Simulation summary

bare, unpassivated amorphous InGaZnO4, surface Zn atom (bonded to 3 O, and to Cl of the adsorbate; 1.6 Å below the adsorbate-free surface's top heavy atom; one of 2 alike) beside reacted MoO2Cl2 (split into ClMoO2 (on Ga and O) and Cl (on Zn)), adsorbate coverage of 0.86 per nm² by PBEsol ΔSCF on r2SCAN+rVV10 geometries (remark: its lab check passed, but had no case like this; one small patch, and a learned potential made the glass; other products may be lower) → XPS chemical shift of Zn 2p3/2 from the substrate component 0.25 eV